| compound | case | method | remark | result |
|---|---|---|---|---|
| AlI2 on the mixed aluminum/rhodium-terminated RhAl (110) surface | - | RPBE//rev-vdW-DF2 | the same calculation in rev-vdW-DF2 missed its lab check; a pose with a barely broken bond is lower; some starts fell apart, so it may be short-lived | E_f [reference phases: Al(s), HI(g), H2(g)] -3.27 eV |
| Hf(CH3NCH2) adsorbed on Hf/N-terminated HfN(100) | - | r2SCAN+rVV10//rev-vdW-DF2 | the same calculation in rev-vdW-DF2 missed its lab check; the program warned about an electronic state | formation energy taking Hf(s), CH4(g), NH3(g) and H2(g) as the reference states 2.29 eV |
| interstitial H in the near-interface region of the Al2O3/GaN(0001) system | 2.5 Å into the GaN from interface 1, the Ga face, (0001), of GaN against Al2O3, bonded to 1 N at charge +1, bonded to 2 Ga at charge -1, Fermi level at the VBM of GaN, against H2 molecules | DFT (r2SCAN) | one site in one model; not checked against measurements | defect formation energy in charge state 0 2.84 eV; defect formation energy in charge state -1 4.08 eV |
| CH2NC(CH3)NCH on Ni-terminated δ-Ni2Si(100), indexed with b < a < c | - | optB88-vdW//rev-vdW-DF2 | the same calculation in rev-vdW-DF2 missed its lab check | ΔEf (vs. CH4(g), NH3(g), H2(g)) 5.00 eV |
| cyclo[C(C)CHCHC(CC)CHCH] adsorbed on Ru(0001) | - | r2SCAN+rVV10//rev-vdW-DF2 | the same calculation in rev-vdW-DF2 missed its lab check | energy of formation from CH4(g) and H2(g) 10.06 eV |
| CH2CHC(ads) on the mixed Mo–Si termination of tetragonal MoSi2(110) | - | rev-vdW-DF2 | this method missed its lab check | energy of formation from CH4(g) and H2(g) 2.39 eV |
| H interstitial near the SiO2–Si(110) interface | 0.0 Å into the Si from interface 2, bonded to 1 O at charge +1, bonded to 1 Si at charge -1, Fermi level at the VBM of Si, against H2 molecules | DFT (r2SCAN) | one site in one model; its depth differs with its charge; not checked against measurements | defect formation energy in charge state +1 0.71 eV |
| atomic Al adsorbed on Al-terminated θ-CuAl2(001) precovered with 15.7 Al per nm² | 1.46 nm² cell | r2SCAN+rVV10//rev-vdW-DF2 | the same calculation in rev-vdW-DF2 missed its lab check on clean surfaces; the surface itself rearranges | formation energy with solid elemental Al as reference 0.23 eV; E_ads − E_ads(clean surface), positive if weaker 0.07 eV |